Computed values

crystal; symmetry; case; theory; directionally averaged hole effective mass (harmonic mean) [m0]
SiSbSe3; No. 148; two-dimensional crystal, 2 layers; r²SCAN+D3(BJ); 0.821